We ran GGA-PBEsol on the band of the O-H stretch of hydrogen-bonded OH bonded to two Hf (one mode per cell) at the reacting site after the step O-H* + HfCl4 → O-HfCl3* + HCl on hydroxylated (-111) face of monoclinic-phase HfO2 with singly coordinated OH at 2.3 nm⁻² and bridging OH at 2.3 nm⁻² (1.3 nm² surface cell) (remark: such values missed their lab check in r2SCAN+rVV10; the product may have lower forms) and found that its harmonic wavenumber is 2561 cm-1.
When the band of the rock of CH3 bonded to N (mixed with the Hf-N stretch of N bonded to two C and Hf; the 4th highest in wavenumber of 4 such; one mode per cell) at the reacting site after the step N-H* + HfCp(NMe2)3 → N-Hf(C5H5)(NMe2)2* + HNMe2 on β-phase Si3N4 (0001) surface with areal densities of 6.0 NH2/nm² and 6.0 NH/nm² (1.5 nm² surface cell) is calculated with r2SCAN+rVV10 (remark: such values missed their lab check in r2SCAN+rVV10; the product may have lower forms; less sure, as it couples to atoms that were held), the harmonic wavenumber is 535 cm-1 and the harmonic wavenumber with D in place of H is 468 cm-1.